Simulation summary

| formula | case | method | remark | result |
|---|---|---|---|---|
| melt-quenched amorphous InGaZnO4 (quench rate 270 K/ps) | O atom (bonded to 2 In and 1 Ga at 1.82 to 2.18 Å) (the lower in coupling of 2 such), quenched structure 3, no defects | r²SCAN with semicore states | such values missed their lab check; a learned potential made the glass | nuclear quadrupole coupling constant C_Q of ¹⁷O 4.57 MHz |
| amorphous In-Ga-Zn-O (In:Ga:Zn = 4:2:3) | O atom (bonded to 3 In and 1 Ga; 2.78 Å from the defect) at interstitial H (charge -1; as a hydroxyl; nearest metals Zn at 2.4 Å, Ga at 2.5 Å, Zn at 3.0 Å, In at 3.2 Å and Ga at 3.3 Å) | r²SCAN | such values missed their lab check; a learned potential made the glass; it may ionize in a larger cell; metals trap two of the electrons, and in HSE06 such forms are almost never as stable as charge +1; includes a lasting rearrangement of the glass | nuclear quadrupole coupling constant C_Q of ¹⁷O -2.81 MHz; EFG asymmetry parameter η 0.80 |